Calculated properties

When Ti3Mn2Ga6 (space group Pmmn) is calculated with r²SCAN, the closest Mn–Ga contact distance is 2.53 Å, the Ga–Ga nearest-neighbor distance is 2.55 Å and the closest Ti–Ga contact distance is 2.60 Å.
We ran r²SCAN on Li2ZrAs2 (space group P-3m1) and found that its average volume per atom is 18.6 Å^3/atom.
When RaSrCu$_3$AmO$_7$ (space group Pmm2) is calculated with r²SCAN, the size of the spin moment per americium atom with spin-orbit interaction included is 4.92 Bohr magnetons and the total spin moment (SOC included) is 0.00 μB per formula unit.
We ran r²SCAN+U shifted to the HSE06 gap on La$_3$TiO$_6$ (space group Cmc2$_1$) and found that its calculated absorption edge offset above E$_g$ is 0.12 eV, its direct absorption onset at α = 10 μm⁻¹ is 5.73 eV, its α at 589 nm (direct transitions only) is 6.2 per μm and its ideal solar cell efficiency η (thickness L = 0.5 μm, direct absorption) is 22.0 %.
When Rb$_2$NaAcCl$_6$ (space group P2$_1$/c) is calculated with r²SCAN+rVV10, the calculated E$_g$ is 6.03 eV.
We ran r²SCAN on LaAl$_{12}$ (space group I4/mmm) and found that its optical dielectric constant (real part, 633 nm) is -41 and its imaginary permittivity ε″ at 633 nm is 30.
When C$_{12}$H$_{15}$CuN$_3$O$_5$ (space group P$\bar{1}$) is calculated with HSE06, the max. abs. magnetic moment per Cu atom (within atomic spheres) is 0.75 Bohr magnetons.
We ran r²SCAN on CaAg$_2$GeS$_4$ (space group I$\bar{4}$2m) and found that its energy spacing of the two uppermost valence bands is 1.86 eV.